First-principles data

## Co3Ge (space group Cmcm, orthorhombic), dilute-limit Cu incorporation
DFT (r2SCAN) results
heat of solution of Cu: 0.26 eV
heat of solution of Cu at saturation: 0.26 eV
change of volume by one atom of Cu: 1.1 Å³
excess of the heat at saturation over that from the element: 0.00 eV